| Crystal | Space group | Theory | Calculated band gap [eV] |
|---|---|---|---|
| TaAg3Te4 | P-43m, #215 | DFT-HSE06 | 1.98 |